DFT results

[r2SCAN] RuIr4 (R-3m, #166), (10-11) surface, slab thickness = 4.7 Å: average nearest-neighbor distance = 2.561 Å, distance between the top and bottom atomic planes of the slab = 4.201 Å, shortest interatomic distance = 2.534 Å
[r2SCAN] Cs2FeH4 (I4/mmm, #139): magnetization M = 0.3 μB per atom
[r2SCAN] Au2CuSn3 (C2/m, #12): shortest interatomic distance = 2.609 Å
[PBEsol] Co4Pt5Ni4 (I4/m): lattice parameter a = 9.385 Å, unit cell dimension c = 3.655 Å, ρ = 14.92 g/cm3, average nearest-neighbor distance = 2.499 Å, average distance from Pt to its 12 nearest neighbors = 2.633 Å
[PET-OMAD-S (machine-learned potential)] Hf7TaC6N2 (Cm), neutral Ta-on-Hf antisite (site 6 of 7), 48-atom cell, from the pure elements: defect formation enthalpy ΔH_f = 0.5 eV
[r²SCAN+D3(BJ)-ATM] D019 Ti3Al, (10-11) surface, slab thickness = 6.7 Å: surface energy σ = 2.5 J/m^2
[HSE06] Ti2Ni, (101) slab, approx. thickness: 14 Å, orientation: {310} (parent cubic basis), substitution: Zr for outermost Ti: DOS within ~0.2 eV of E_F = 0.621 states/eV per atom
[revPBE0] stannite-type Cu2ZnGeTe4 (remark: doubtful): computed width of the largest electronic gap close to E_F = 1.042 eV
[PBEsol] PdZn5, (010) film, about 12 Å thick, with Cd for the outermost Zn: DOS within ~0.2 eV of E_F = 0.288 states/eV per atom
[OFR2] IrCoRhAl4 (Amm2, #38): DOS within ~0.4 eV of E_F = 0.408 states/eV per atom, ΔE_mix vs. Cmmm IrRh2Al4 and Cmmm IrCo2Al4 = 5.622 meV per atom
[PBE0-1/3] Mn2CuAs2O8 (P-1, #2): computed energy gap between occupied and unoccupied states = 4.657 eV, maximum local spin moment = 4.377 Bohr magnetons
[r²SCAN+rVV10] Ga2Al3N5 (Imm2), Sn substituting for Al (site 2 of 2), 1 in 15: energy of substitution = 5.6 eV
[r2SCAN] KInIBr2 (P1, #1): computed electronic band gap = 1.2 eV
[PBEsol] Ba2Bi (I4/mmm), (100) surface, 5.2 Å film: surface energy σ = 0.4 J/m^2
[PBEsol] Mg2Sc2Co (I4/mmm): lattice parameter a = 3.114 Å, unit cell dimension c = 20.16 Å, ρ = 3.354 g/cm3, average nearest-neighbor distance = 2.845 Å, average distance from Co to its 8 nearest neighbors = 2.666 Å
[PBEsol] K2HfZrO6 (Cm, #8): m_e* = 1.08 m0
[PBEsol] Ti3Ni5 (P4/mmm): bulk modulus = 189 GPa
[HSE06] LiNbO3-type ZnTiO3, Re-on-Ti substitution, 1/8 substitution (remark: doubtful): computed width of the largest electronic gap close to E_F = 2.431 eV; vs lab value: undoped ZnTiO3 (R-3): band gap 3.1 eV
[PBEsol] Mo2AlC (R3m, #160): DOS within ~0.4 eV of E_F = 0.584 states/eV per atom
[AM05] BaPtN (P42/mmc), Au substituting for Pt, 1 in 8: DOS within ~0.4 eV of E_F = 0.344 states/eV per atom
[HSE06] Cs3F2Cl (P-3m1), (11-20) surface, 11.0 Å film: surface energy σ = 0.2 J/m^2
[HSE06] CsCaHF2 (P4/mmm), Sr substituting for Cs, 1 in 8 (remark: doubtful: the moment doesn't fit the electron count, so bands are partly filled on this k-mesh): computed width of the largest electronic gap close to E_F = 4.761 eV, computed energy gap between occupied and unoccupied states = 0.000 eV, net spin magnetic moment per cell = 0.750 Bohr magnetons, maximum local spin moment = 0.040 Bohr magnetons
[PET-OMat-S (machine-learned potential)] rocksalt PuSe, Hf-on-Pu substitution, 1/16 substitution: energy of substitution = 1.8 eV
[OFR2] Hf2FeIr2CoGa2 (P-4m2, #115): DOS within ~0.4 eV of E_F = 0.293 states/eV per atom, electron spin polarization in an energy window around E_F = 16.20 %, maximum local spin moment = 1.144 Bohr magnetons
[HSE06] In3P2As (P-4m2, #115), Fe-on-In substitution (site 2 of 3), 1/24 substitution (remark: doubtful: it includes the strain energy of another functional's geometry): energy of substitution = 1.1 eV
[PBEsol+DMFT] BaSrMnO4 (I4mm), Al substituting for Mn, 1 in 4: largest paramagnetic-state d-shell local moment at long times = 2.901 Bohr magnetons, maximum instantaneous local moment of a d shell = 3.127 Bohr magnetons
[r2SCAN] RuRhCr2P4 (Pm) (remark: not the ground state; doubtful: it relaxed to a cell whose proportions differ from the given one's by over 8%): bulk modulus = 146 GPa
[WC] SrCa2Cu9 (C2/m, #12): DOS within ~0.4 eV of E_F = 0.428 states/eV per atom
[MS1] Ni3Si4 (C2/m), (010) surface, 5.4 Å film (remark: doubtful: it includes the strain energy of another functional's geometry): surface energy σ = 1.9 J/m^2
[MS-PBEl] Ca2MgAg4Al3 (P-4m2, #115): DOS within ~0.4 eV of E_F = 0.461 states/eV per atom
[optB88-vdW] FeCoNi2 (P-3m1, #164), (11-20) surface, slab thickness = 7.4 Å: workfunction = 4.2 eV
[r2SCAN] TiV2Co9 (P4/mmm, #123), Mo-on-vanadium substitution, 1/8 substitution: DOS within ~0.4 eV of E_F = 0.870 states/eV per atom